Simulation summary

With DFT-PBEsol, we obtain for orthorhombic ZrSr5BaO8 (Immm) a bulk modulus B0 of 91 GPa.
With hybrid DFT (HSE06), we obtain for the (10-10) surface of Zr2PdAl3 (P63/mmc) (9.2 Å film) an electron work function of 3.73 eV.
With BEEF-vdW, we obtain for a neutral Te vacancy (7-fold site) in Sc7As2Te2 (Imm2) (33-atom cell) (remark: doubtful: the average over energy may be far from the value at the Fermi level itself, and can even change the other way) a mean density of states in a window of roughly ±0.4 eV centred on EF of 1.072 states/eV per atom.
With hybrid DFT (HSE06), we obtain for monoclinic V2Ni2O7 (C2/c) (remark: not the ground state) an enthalpy of formation of -2.11 eV atom⁻¹.